Calculated properties

According to HISS, Ta-site Sn (SnTa) in TaNbMnB4 in Imm2, no. 44 (1 in every 5 substituted) has an electronic density of states near the Fermi level (within about 0.4 eV) of 0.189 states/eV per atom, a near-EF spin polarization of 8.46 %, a net spin magnetic moment per cell of 14.52 Bohr magnetons and a maximum spin magnetic moment on a single atom of 3.420 Bohr magnetons.